At the r2SCAN+D3(BJ)-ATM level, a nanosheet of ZrSnS3Se in Pmn2_1 (5 layers thick) (remark: doubtful) shows a valence band maximum below the vacuum level of 6.5 eV.
At the LAK level, a Bi atom occupying a Si lattice site (site 1 of 3) in HP2-SiS2 in P2_1/c (1-in-12 replacement) shows a theoretical maximum gap around the Fermi energy of 2.132 eV and a theoretical ε(lowest unoccupied) − ε(highest occupied) of 0.000 eV.
According to HISS, Co2RhPd12 in C2/m (remark: doubtful: it includes the strain energy of another functional's geometry) has a mixing energy relative to RhPd4 and CoPd4 in the R-3m structure of -66.80 meV atom⁻¹.
At the PBEsol level, the KNi2Sb2P2(100) surface in Immm (12.6 Å thick film) shows a workfunction of 3.9 eV.
At the r2SCAN level, Zr3Ti3GaBi2 in P-62m shows a crystal density of 8.047 g/cm3, a mean NN distance of 2.759 Å, an a-axis length of 7.347 Å, a unit-cell parameter c of 3.995 Å and an average distance from Bi to its 9 nearest neighbors of 2.990 Å.
At the r2SCAN+rVV10 level, WMoSe2Te2 in Pmm2 shows an a-axis length of 3.423 Å, a b-axis length of 13.80 Å and a unit-cell parameter c of 5.911 Å.
At the r2SCAN level, the Y2CF2(11-20) surface in P-3m1 (9.1 Å thick film) shows an EA of 1.8 eV.
At the HISS level, GeSi4C4Sn in I-4 shows a theoretical maximum gap around the Fermi energy of 2.094 eV and a theoretical ε(lowest unoccupied) − ε(highest occupied) of 2.094 eV.
According to r2SCAN, Nb substituting for Sn in rock-salt SnSe in Fm-3m (6.25% Nb) has a total magnetic moment per cell of 3 Bohr magnetons and a largest single-site spin moment (m_max) of 2.134 Bohr magnetons.
At the PET-MAD-S 1.6 (machine-learned potential) level, Sr2Pd2Si3Ge3 in C2 shows a transverse sound velocity vt of the polycrystalline aggregate of 2.474 km s⁻¹ and a Debye characteristic temperature from elastic data of 305.7 K.
At the r2SCAN level, the neutral Ni vacancy (8-fold site) in Ni6AuCu2Sn3 in I4/mmm (periodic cell with 24 atoms) shows a mean outward NN displacement Δr around the defect of -0.086 Å and a greatest distance moved by any host atom of 0.127 Å.
At the PBEsol level, the Fe4Ir(110) surface in I4/m (4.6 Å thick film) shows a magnetic moment of 2.4 μB/atom.
At the PET-OMat-S (machine-learned potential) level, MnRhTe in F-43m (remark: without LO-TO splitting) shows a highest optical phonon frequency at Γ of 181 cm-1.
At the PET-OMat-S (machine-learned potential) level, a neutral Bi vacancy in Ti3Bi in Pm-3n (32-atom cell, Ti-rich) shows an energy of formation of 2.7 eV.
According to HSE06, PbBi2O6 in P-31m has an E_f of -0.8 eV atom⁻¹.
According to PBEsol, TaCo4Ga3 in I4/mmm has a theoretical band gap Eg of 0.0 eV.